At the r2SCAN level, ordered YScAl0.5In0.5N3 (P2/m, monoclinic) (-3% biaxial strain in the (001) plane) shows an a of 5.506 angstrom, a lattice parameter b of 3.197 angstrom, a unit cell dimension c of 8.025 angstrom, a calculated density of 5.801 g/cm^3, an average nearest-neighbor distance of 2.237 angstrom and a minimum first-shell distance around N of 2.158 angstrom.
At the r2SCAN level, MoRu3 (P3m1) (+1% uniaxial strain along [0001]) shows an a of 2.721 angstrom, a unit cell dimension c of 35.35 angstrom, a calculated density of 11.70 g/cm^3, an average nearest-neighbor distance of 2.679 angstrom, a minimum first-shell distance around Mo of 2.715 angstrom and a maximum first-shell bond length around molybdenum of 2.972 angstrom.
At the PBEsol level, ordered Hf0.25Ti0.75O2 (Cmmm, orthorhombic) shows an a of 6.551 angstrom, a lattice parameter b of 6.592 angstrom, a unit cell dimension c of 6.026 angstrom, a calculated density of 5.744 g/cm^3, an average nearest-neighbor distance of 1.959 angstrom and a minimum first-shell distance around Ti of 1.938 angstrom.
At the PBE+D3(BJ) level, AlBNP (P-6m2, hexagonal) shows an a of 3.157 angstrom, a unit cell dimension c of 6.503 angstrom, a calculated density of 2.449 g/cm^3, an average nearest-neighbor distance of 1.822 angstrom, a minimum first-shell distance around N of 1.822 angstrom and a maximum first-shell bond length around nitrogen of 1.822 angstrom.
At the PBE level, CrFeLuO4 (R3m, rhombohedral) (+1.2% uniaxial strain along [0001]) shows an a of 3.427 angstrom, a unit cell dimension c of 25.48 angstrom, a calculated density of 6.666 g/cm^3, an average nearest-neighbor distance of 2.023 angstrom, a minimum first-shell distance around O of 1.980 angstrom and a maximum first-shell bond length around oxygen of 2.058 angstrom.
According to PBE+D3(BJ), Ga2B4N5As (P3m1, trigonal) (at 1 GPa) has an a of 2.578 angstrom, a unit cell dimension c of 21.95 angstrom, a calculated density of 4.306 g/cm^3, an average nearest-neighbor distance of 1.719 angstrom, a minimum first-shell distance around B of 1.489 angstrom and a maximum first-shell bond length around boron of 1.571 angstrom.
At the r2SCAN level, PtPdSi2 (Pmn21) (+3% uniaxial strain along [010]) shows an a of 3.496 angstrom, a lattice parameter b of 5.751 angstrom, a unit cell dimension c of 6.009 angstrom, a calculated density of 9.832 g/cm^3, an average nearest-neighbor distance of 2.435 angstrom and a minimum first-shell distance around Si of 2.432 angstrom.
According to r2SCAN, ordered Al0.75In0.25N (Cm, monoclinic) has an a of 11.77 angstrom, a lattice parameter b of 3.202 angstrom, a unit cell dimension c of 5.574 angstrom, a calculated density of 4.501 g/cm^3, an average nearest-neighbor distance of 1.917 angstrom and an angle between the a and c axes of the conventional cell of 117.8 deg.
According to PBEsol, HfZr3O8 (P-42m) has an a of 5.061 angstrom, a unit cell dimension c of 5.164 angstrom, a calculated density of 7.284 g/cm^3 and an average nearest-neighbor distance of 2.066 angstrom.
When GaAs (F-43m) is measured, a = 5.65 Å (zincblende, 298 K) and the density is 5.316 g/cm³ (zincblende, 300 K). According to PBE, zinc-blende gallium arsenide has an a of 5.768 angstrom, a calculated density of 5.005 g/cm^3, an average nearest-neighbor distance of 2.498 angstrom and a shortest Ga nearest-neighbor distance of 2.498 angstrom.
According to PBEsol, Ta2ScAlO8 (P2, monoclinic) (at 12 GPa) has an a of 4.599 angstrom, a lattice parameter b of 5.456 angstrom, a unit cell dimension c of 4.902 angstrom, a calculated density of 7.585 g/cm^3, an average nearest-neighbor distance of 1.900 angstrom and a minimum first-shell distance around Al of 1.872 angstrom.
According to PBE, Pt3CoSi8 (Cmmm, orthorhombic) (+1.5% uniaxial strain along [001]) has an a of 8.062 angstrom, a lattice parameter b of 11.37 angstrom, a unit cell dimension c of 4.049 angstrom, a calculated density of 7.779 g/cm^3, an average nearest-neighbor distance of 2.398 angstrom and a minimum first-shell distance around Si of 2.330 angstrom.